Compound  Space group  System  Method  Remark  Result
TiMoTaC3  P3m1  at 12 GPa  DFT-PBEsol  -  volume 10 Å³/atom
Ta4Zr3W  P4/mmm  -  PET-OMAD-S (machine-learned potential)  -  bulk modulus 132 GPa
tetragonal BaCuPS$_{4}$  I-4  -  vdW-DF-cx  doubtful: it includes the strain energy of another functional's geometry  formation energy -0.9 eV/atom
dipotassium hexachlororuthenate  P-3m1, No. 164  -  DFT-PBEsol  -  volume 25 Å³/atom